Simulation summary

1T-hafnium diselenide by PBE+D3(BJ) → Hill shear modulus 27.17 GPa, VRH-averaged elastic modulus E 65.41 GPa, c11 120.4 GPa, c12 23.57 GPa, c13 8.94 GPa
monoclinic RbTlBr₄ (P2₁/c, #14) by PET-OMat-S (machine-learned potential) → Hill shear modulus 5.11 GPa, VRH-averaged elastic modulus E 13.38 GPa, Poisson's ratio (Voigt–Reuss–Hill average) 0.310, longitudinal acoustic velocity (polycrystalline average) 2.086 km s⁻¹, speed of sound (shear waves, polycrystal) 1.095 km s⁻¹, elastic Debye temperature θ_D 107.0 K
Sn2CSiO8 (Cmmm) by SevenNet-0 (machine-learned potential) → Hill shear modulus 35.79 GPa, VRH-averaged elastic modulus E 94.75 GPa
anatase-type zirconium dioxide by rigid-ion Morse (force field) → Hill shear modulus 69.06 GPa, VRH-averaged elastic modulus E 185.9 GPa, energy difference ΔE with respect to the P21/c phase 43.11 meV per atom, Poisson's ratio (Voigt–Reuss–Hill average) 0.346, longitudinal acoustic velocity (polycrystalline average) 7.828 km s⁻¹, speed of sound (shear waves, polycrystal) 3.798 km s⁻¹; vs measured: ZrO2 (monoclinic, P21/c): shear modulus = 97 GPa (polycrystal, extrapolated to zero porosity), Poisson's ratio = 0.3 (ceramic); ZrO2 (phase not stated): Young's modulus = 200 GPa (structural ceramic), longitudinal speed of sound = 7020 m/s (ceramic, sample density 5.70 g/cm3), transverse speed of sound = 3660 m/s (ceramic, sample density 5.70 g/cm3)
Cd5HgTe6 (P3m1) by PET-OMat-S (machine-learned potential) → Hill shear modulus 12.74 GPa, VRH-averaged elastic modulus E 33.95 GPa, c11 54.91 GPa, c12 25.29 GPa, c13 21.57 GPa, c33 57.89 GPa
cubic strontium hafnate (Pm3̄m, #221) by LAK → Hill shear modulus 107.3 GPa, VRH-averaged elastic modulus E 267.7 GPa, c11 361.2 GPa, c12 84.54 GPa, c44 90.42 GPa; vs measured: SrHfO3 (orthorhombic perovskite, Pnma): shear modulus = 87.9 GPa (ceramic, 298 K, 91% dense, ultrasonic pulse-echo), Young's modulus = 220 GPa (ceramic, 298 K, 91% dense, ultrasonic pulse-echo)
orthorhombic CaMgAsI (Pmm2, #25) by DFT (PBE) → Hill shear modulus 4.55 GPa, VRH-averaged elastic modulus E 12.83 GPa, Poisson's ratio (Voigt–Reuss–Hill average) 0.409, longitudinal acoustic velocity (polycrystalline average) 3.167 km s⁻¹, speed of sound (shear waves, polycrystal) 1.240 km s⁻¹
hexagonal NbSiC₂ (P6₃mc, #186) by PET-OMat-S (machine-learned potential) → Hill shear modulus 77.62 GPa, VRH-averaged elastic modulus E 204.2 GPa, c11 326.6 GPa, c12 128.4 GPa, c13 86.24 GPa, c33 409.7 GPa
tetragonal ordered HgS₀.₆Se₀.₄ (I4̄m2, #119), keeping the Cd₅S₃Se₂ lattice by DFT (PBEsol) → Hill shear modulus 13.59 GPa, VRH-averaged elastic modulus E 38.08 GPa, c11 88.98 GPa, c12 45.11 GPa, c13 59.47 GPa, c33 72.80 GPa
monoclinic IrPtNi₆Si₈ (Pm, #6) by PET-OMat-S (machine-learned potential) → Hill shear modulus 70.19 GPa, VRH-averaged elastic modulus E 185.3 GPa, Poisson's ratio (Voigt–Reuss–Hill average) 0.320, longitudinal acoustic velocity (polycrystalline average) 5.846 km s⁻¹, speed of sound (shear waves, polycrystal) 3.009 km s⁻¹, elastic Debye temperature θ_D 427.6 K
tetragonal zirconium oxysulfide (P4̄m2, #115) by MACE-MPA-0 (machine-learned potential) (remark: doubtful: the cell is unstable against strain in DFT) → Hill shear modulus 13.27 GPa, VRH-averaged elastic modulus E 36.32 GPa, c11 96.27 GPa, c12 54.75 GPa, c13 27.40 GPa, c33 46.71 GPa
orthorhombic CoPt₂Ni (Cmmm, #65) by PET-OMat-S (machine-learned potential) (remark: not the ground state) → Hill shear modulus 93.64 GPa, VRH-averaged elastic modulus E 239.7 GPa, Γ-point frequency of the computational cell's topmost phonon branch 244.0 cm^-1
orthorhombic SnGe₂SiO₈ (Cmmm, #65) by MACE-MPA-0 (machine-learned potential) → Hill shear modulus 129.3 GPa, VRH-averaged elastic modulus E 322.2 GPa, Poisson's ratio (Voigt–Reuss–Hill average) 0.246, longitudinal acoustic velocity (polycrystalline average) 8.106 km s⁻¹, speed of sound (shear waves, polycrystal) 4.703 km s⁻¹, elastic Debye temperature θ_D 722.5 K
SrSiN2 (P4/nmm) by PET-MAD-S 1.6 (machine-learned potential) → Hill shear modulus 86.99 GPa, VRH-averaged elastic modulus E 218.2 GPa, c11 248.6 GPa, c12 206.4 GPa, c13 58.57 GPa, c33 229.3 GPa
B2SbAs (P-4m2) by PBEsol+D3(BJ) → Hill shear modulus 106.7 GPa, VRH-averaged elastic modulus E 249.9 GPa, c11 281.8 GPa, c12 24.26 GPa, c13 72.03 GPa
trigonal SrAs₂O₆ (P3̄1m, #162), keeping the CaAs₂O₆ lattice by DFT (r2SCAN) → Hill shear modulus 79.71 GPa, VRH-averaged elastic modulus E 208.2 GPa, c11 371.6 GPa, c12 161.9 GPa, c13 112.7 GPa